First-principles data

compound & space group & functional & remark & ΔH_f [eV per atom] & measured \\
\hline
Na2Au2PbGe & Cm & DFT-LDA & doubtful: it includes the strain energy of another functional's geometry & -0.2 & - \\
Ti5NiBPb2 & Amm2 & DFT-LDA & doubtful & -0.3 & - \\
SnCuS2 & P4mm, #99 & DFT-LDA & doubtful: it includes the strain energy of another functional's geometry & -0.3 & - \\
Pb3CdSe2Te2 & R3m, #160 & GGA-PBEsol & - & -0.4 & - \\
zircon-type scandium arsenate & - & GGA-PBE & - & -2.2 & - \\
AlGa3B2P6 & Pm, #6 & SevenNet-0+D3(BJ) (machine-learned potential) & - & -0.3 & - \\
TiRuO4 & Cmmm, #65 & GGA-PBE & - & -1.9 & - \\
In6C3TeS2 & Cm & r2SCAN+D3(BJ) & doubtful: it includes the strain energy of another functional's geometry & 0.2 & - \\
CdZn3S3Se & R3m, #160 & r2SCAN+rVV10 & - & -0.9 & - \\
Al6AsP5 & P31m, #157 & r2SCAN meta-GGA & doubtful: it includes the strain energy of another functional's geometry & -0.7 & - \\
tetragonal tungsten disilicide & - & PET-OMat-S (machine-learned potential) & - & -0.3 & formation enthalpy -22 kcal/mol (C11 tetragonal) \\
BaSr3BiSb & Imm2, #44 & GGA-PBEsol & - & -0.8 & - \\